Calculated properties

1. VN(001)/P4mm-KNbO3(001)/VN(001) capacitor under short-circuit boundary conditions, 17 cation planes thick, ending in KO, rock-salt VN strained to fit the film, started as one domain, polarity named as it started: PBEsol with a finer k-mesh on r2SCAN+rVV10 geometries (remark: the same calculation in HSE06 missed its lab check; the film split into two opposed domains, so its polarization and field are only means; carriers spilled into the film in r2SCAN+rVV10, so barriers and fields reflect a pinned band edge, not the interface; rough, as the potential in the film isn't linear) Schottky barrier for electrons ΦBn (P away from the contact) -0.49 eV, conduction-band offset from the electrode Fermi level (P toward the interface) -0.54 eV, φBp at the interface where P points from the electrode into the film 2.00 eV, hole injection barrier at the electrode to which the polarization points 2.04 eV
2. Ru(acac)2(CO)2* → Ru(acac)(CO)2* + acac* (acac = acetylacetonate) on Ru(0001) with a preadsorbed O layer of 7.5 per nm², 1.59 nm² cell, acac: acetylacetonate: harmonic transition-state theory on r2SCAN+rVV10//rev-vdW-DF2 (remark: the same calculation in rev-vdW-DF2 missed its lab check on clean surfaces' barriers; only an estimate, as no saddle converged; may be too fast, as any rise to the separated fragments isn't counted) log10 of the forward rate coefficient in s⁻¹ at 200 °C 4.1, log10 of the forward rate coefficient in s⁻¹ at 300 °C 5.8, log10 of the forward rate coefficient in s⁻¹ at 400 °C 7.1
3. AlP (F-43m) at a substitutional Sn doping level of 3.8×10²⁰ cm⁻³ (Al-site dopant fraction x = 1.56%), periodic array of neutral dopants, at the undoped r2SCAN lattice, no spin-orbit coupling: r²SCAN (remark: not checked against measurements) free-electron-to-donor ratio n/ND 1
4. amorphous SiO2 slab bearing 4.1 OH per square nanometer of surface, band of the Si-O stretch of OH bonded to Si (mixed with the motion of the slab's own bonds; the lower in wavenumber of 2 such; 4 modes per cell) at the reacting site before the step O-H* + O-Ru(C5H5)* → (O)2Ru* + CpH (earlier: RuCp2 binds at O-H and loses Cp as CpH), 1.5 nm² cell: rev-vdW-DF2 (remark: such values missed their lab check in r2SCAN+rVV10; one small patch, and a learned potential made the glass) intensity-weighted ⟨ν̃_harm⟩ 899 cm^-1
5. wurtzite ZnO(0001), fluorinated, bridging F at 5.6 nm⁻², etch step *ZnF + *O + HF(g) + HF(g) → *ZnF-F + *O-H + HF(g), where F is shared with Zn and Zn (HF splitting its H-F bond over ZnF and O, with a second HF as the proton's relay), at a site with one O that starts bonded to Zn at 1.95, Zn at 2.01, Zn at 2.04 and Zn at 2.05 Å, 1.08 nm² cell: r2SCAN+rVV10 (remark: the polar slab has an unscreened field) ZPE(separated products) − ZPE(separated reactants) 0.11 eV
6. an N vacancy with added F near the interface of SiO2 on the polar faces of GaN, 3.9 Å into the GaN from interface 1, the Ga face, (0001), of GaN against SiO2: HSE06 (remark: one site in one model) spin-only total magnetic moment of the supercell, charge state +2 0.00 μ_B, distance from the F atom to its nearest bonded neighbor, Ga, in the +2 charge state 2.150 Å, atomic charge of F in the intrinsic atomic orbital basis, charge state +2 -0.45 e
7. ligand-exchange pathway from NbBr5 + SiH2Cl2 to NbHBr4 + SiHBrCl2 in the gas phase: PBE0-D3(BJ)//ωB97X-D3(BJ) (remark: not checked against measurements) reaction enthalpy ΔHr (298 K) 9.4 kJ mol⁻¹
8. cubic ZnSe, In_Zn–V_Se, in its lowest form at each charge: DD-r2SCAN (remark: not checked against measurements) transition level ε(+1/-1) measured from the VBM 2.21 eV, pressure derivative of the (+1/-1) level position above the valence-band maximum -66 meV/GPa, pressure dependence of the (+1/-1) level depth below EC, d(EC − ET)/dP 136 meV/GPa
9. bare Rh(111), O atom (in CO; bonded to C; one of 2 alike) of the adsorbed product of the step Co(C5H5)(CO)* → Co(C5H5)* + CO* (earlier: CoCp(CO)2 dissociates at its bond to CO), coverage 1.01 per nm²: PBEsol ΔSCF on r2SCAN+rVV10 geometries (remark: its lab check passed, but had no case like this; may be in another magnetic state; the product may have lower forms) binding energy of the O 1s photoemission line (zero at the Fermi level, calibrated using one measured line) 530.50 eV
10. the reaction CH4* → CH3* + H* on Si-terminated tetragonal MoSi2(112) precovered with 6.5 CH3 per nm², 1.24 nm² cell: harmonic transition-state theory on rev-vdW-DF2 (remark: this method missed its lab check on clean surfaces' barriers; the surface itself rearranges; the layer rearranges into a higher form than its reference, and a lower one may exist; an adsorbed state may be short-lived; the layer has a lower arrangement that the search missed; may include a further rebuilding of the surface) log10(k_rev/s⁻¹) at 300 °C, per site at unit coverages 1.6
11. gas-phase protolysis Ru(C2H5)Cp(CO)2 + CH3SH → Ru(CH3S)Cp(CO)2 + C2H6: transition-state theory with Eckart tunneling on ωB97M-V//ωB97X-D3(BJ) (remark: this method missed its lab check on rates) log₁₀ of the second-order rate constant (cm³ molecule⁻¹ s⁻¹) in the infinite-pressure limit at 100 °C -40.6, log₁₀ of the second-order rate constant (cm³ molecule⁻¹ s⁻¹) in the infinite-pressure limit at 200 °C -35.2, log₁₀ of the second-order rate constant (cm³ molecule⁻¹ s⁻¹) in the infinite-pressure limit at 300 °C -31.6, log₁₀ of the second-order rate constant (cm³ molecule⁻¹ s⁻¹) in the infinite-pressure limit at 400 °C -29.0
12. ZrHfO4 (Pc), V_Hf, net spin 0 μB at charge -2 and 1 μB at charge -3, in a metastable form at charge -3: HSE06 (remark: a lower electronic state was found; one charge is never the lowest (negative U); one vibration describes it poorly; from an extrapolated curve; such barriers missed their lab check, and real ones can be far lower) classical barrier to electron trapping by the defect in charge state -2, from configuration-coordinate curves 0.12 eV, Marcus barrier height for electron trapping at the defect with charge -2 0.00 eV